Al5 As1 Bi2 P2 (space group #119) was studied in HISS, where its CBM effective mass equals 0.31 m0.
Bi2 Cd1 Se2 Te2 (space group #5) was studied in r²SCAN-L, where its CBM effective mass equals 0.20 m0.
Within DFT-PBEsol, Ca6 S2 Se1 Te3 (space group #5) (remark: doubtful) is found to have a CBM effective mass of 0.38 m0.
Within DFT-r2SCAN, ordered LiSn0.5Ge0.5S2 (space group #8) is found to have a CBM effective mass of 0.51 m0.